First-principles data

Calculations on Pt2Si (platinum silicide) (P-62m) with DFT (PBE) yield a DOS within ~0.4 eV of E_F of 0.204 states/eV per atom.
Calculations on P substituting for Ge (site 9 of 12) in Ge3C (R3m) (2.78% P) with GFN1-xTB (tight binding) yield a DOS within ~0.4 eV of E_F of 0.170 states/eV per atom.
Calculations on a neutral Si vacancy (4-fold site) in Si2CGe (P63mc) (32-atom cell) with r2SCAN meta-GGA yield a DOS within ~0.4 eV of E_F of 0.148 states/eV per atom.
Calculations on the neutral point defect Ir_Mn in Fe-Ir-Mn compound FeIrMn2 (Fm-3m) (32-atom host supercell) with LAK yield a DOS within ~0.4 eV of E_F of 0.960 states/eV per atom, a spin polarization around the Fermi energy of -9.93 %, a M_tot per cell of 79.1 Bohr magnetons and a maximum local spin moment of 3.588 Bohr magnetons.